DFT results

Compound, Space group, Functional, Colour CIELAB (L*), Colour CIELAB (a*), Colour CIELAB (b*), Colour CIELAB (C*)
Lu2NS, P63/mmc, r²SCAN, 63, 0.00, 7, 7
LaNiRhGaSb, P4/nmm, r²SCAN, 74, 3, 4, 5
ordered Rb0.5Na0.5In2, P6/mmm, r²SCAN, 84, -2, 0.00, 2
Sc2RuPtGa4, Amm2, r²SCAN, 76, 3, 0.00, 3
La3OS2, P-3m1, r²SCAN, 72, 19, 38, 42
Mn6CoRu, Cmmm, r²SCAN, 80, 0.00, -1, 1
Y3Pt12Sn, P4/mmm, r²SCAN, 80, -1, -6, 6
NbFe4Pd, F-43m, r²SCAN, 82, -2, 6, 6
Ru5Rh4, I4/mmm, r²SCAN, 91, -1, 1, 1
Pd2Au6Ga, P-1, r²SCAN, 79, 3, 7, 8
Ti4WRh3, P4/mmm, r²SCAN, 78, -1, 5, 5
ScIr3B, Pm-3m, r²SCAN, 74, -2, -8, 9